Simulation summary

Within DFT (r2SCAN), a suspended (01-11)-oriented film, 0.7 nm in thickness, of Ta2N (space group P-3m1) (9 atomic layers, both faces Ta-terminated and cut 0.18 Å above the next N layer) is found to have a relaxed interlayer distance between layers 1 and 2 from the top (negative because their order is reversed) of -0.121 angstrom, a geometry-optimised interlayer separation (layers 2 and 3 from the top) of 0.346 angstrom and a geometry-optimised interlayer separation (layers 3 and 4 from the top) of 1.993 angstrom.